First-principles data

Compound, System, Method, Remark, Result
"P21/c ZrO₂ with 12.5% Y on the cation sublattice, 3.12% compensating vacancies on the O sublattice and sequential dopant filling of adjacent (010) cation planes (indexed in the polar cell)", unstrained Zr₂₈Y₄O₆₂ supercell, r²SCAN+rVV10, -, average QTAIM atomic charge of Y 2.22 e; average QTAIM atomic charge of Zr 2.67 e; average QTAIM atomic charge of O -1.35 e
"tetragonal (P42/nmc) phase of Hf₀.₅Zr₀.₅O₂ doped with Y on 6.25% of cation sites, with 1.56% of the O sites vacant for charge compensation", "in-plane lattice fixed to the polar phase's (001) plane at +3% biaxial strain, most stable orientation of this phase, one Hf₁₅Zr₁₅Y₂O₆₃ special quasirandom structure", r²SCAN+rVV10, "the tetragonal cell is distorted, and is tetragonal only on average", average QTAIM atomic charge of Y 2.27 e; average QTAIM atomic charge of Hf 2.72 e; average QTAIM atomic charge of Zr 2.68 e; average QTAIM atomic charge of O -1.36 e